We ran r²SCAN on Yb2Sn2O7 pyrochlore (absolute temperature 300 K) and found that its frequency below which heat is carried (50%) is 48 cm-1 and its frequency below which heat is carried (90%) is 190 cm-1.
We ran r²SCAN on Sr6CaSn(BO3)6 (R-3) (absolute temperature 600 K) and found that its frequency below which heat is carried (50%) is 51 cm-1 and its frequency below which heat is carried (90%) is 198 cm-1.